First-principles data

Cu₂Ag₄GaSn (Amm2, no. 38); DFT (r2SCAN); E_f: 0.1 eV/atom
Sb₂Te₃ (Pnma, no. 62), isolated sheet, 1-layer-thick film; PBE+D3(BJ); electron affinity χ: 4.0 eV
Ge₃C(112̄0) surface (P6̄m2, no. 187), film 9.0 angstroms in thickness; DFT-PBE (remark: doubtful); work function: 4.3 eV
Mg₆ZnO₇ (C2/m, no. 12), neutral Mg vacancy defect (VMg) (site 3 of 3), supercell size: 42 atoms; DFT (r2SCAN); total magnetization of the cell: 2 μB; largest local magnetic moment (spin contribution): 0.296 μB
BiSbTe₃, substitutional Pb impurity at the Bi site (PbBi) in a sheet, substituted fraction x = 1/4; DFT (r2SCAN) (remark: doubtful: it includes the strain energy of another functional's geometry); substitution energy: 0.2 eV
ZnSiN2 (R3m), (11-20) surface, 4.6 Å film; DFT-PBEsol; computed lowest direct band-gap energy E_dir: 1.450 eV
ordered Ta₀.₅Nb₀.₅ (Pm3̄m, no. 221); WC; computed electronic band gap: 0.0 eV
WSSe (Pm, no. 6), neutral S vacancy defect (VS) (site 2 of 4), 24-atom cell, chemical potentials of the pure elements; PET-OMAD-S (machine-learned potential) (remark: doubtful: it includes the strain energy of another functional's geometry); energy of formation: 3.5 eV